First-principles data

## tetragonal AgCuMn$_2$Sb$_2$ (P$\bar{4}$m2)
DFT-PBEsol results
D$_{calc}$: 8.255 g/cc
mean NN distance: 2.699 Å
lattice constant a: 3.950 Å
c-axis lattice parameter: 6.767 Å
average Sb-site bond length (first coordination sphere): 2.652 Å

## orthorhombic AgInSe (Pmmm), at a pressure of 15 GPa
DFT-PBEsol results
D$_{calc}$: 7.736 g/cc
mean NN distance: 2.531 Å
average Se-site bond length (4 nearest neighbors): 2.470 Å

## rhombohedral CNTi$_2$ (R$\bar{3}$m)
DFT-PBE results
D$_{calc}$: 5.116 g/cc
mean NN distance: 2.142 Å
lattice constant a: 3.031 Å
c-axis lattice parameter: 14.90 Å
average Ti-site bond length (6 nearest neighbors): 2.146 Å

## Al3AsSb2 (Imm2)
DFT-PBE results
D$_{calc}$: 3.982 g/cc
mean NN distance: 2.560 Å
lattice constant a: 4.286 Å
b-axis lattice constant: 12.85 Å
c-axis lattice parameter: 6.048 Å
average Al-site bond length (4 nearest neighbors): 2.624 Å

## tetragonal NaPb (P4/mmm)
DFT-PBEsol results
D$_{calc}$: 6.965 g/cc
mean NN distance: 3.369 Å
lattice constant a: 3.369 Å
c-axis lattice parameter: 4.835 Å
average Pb-site bond length (12 nearest neighbors): 3.386 Å

## KTlO2 (R-3m)
DFT-PBEsol results
D$_{calc}$: 7.359 g/cc
mean NN distance: 2.416 Å
lattice constant a: 3.445 Å
c-axis lattice parameter: 18.15 Å
average K-site bond length (6 nearest neighbors): 2.700 Å
measured: a = 3.43, c = 18.3 Å (α-NaFeO2 type)

## tetragonal HfO$_4$Ti (I4$_1$/a)
DFT (LDA) results
D$_{calc}$: 7.899 g/cc
mean NN distance: 1.883 Å
lattice constant a: 4.889 Å
c-axis lattice parameter: 10.21 Å
smallest separation between any titanium atom and another atom: 1.838 Å
measured: HfO4Ti (Pbcn): density 7.21 g/cm³

## orthorhombic Hg$_3$Sb (Pmmm), at a pressure of 8 GPa
DFT-PBEsol results
D$_{calc}$: 13.79 g/cc
change in cell volume: -10.84 %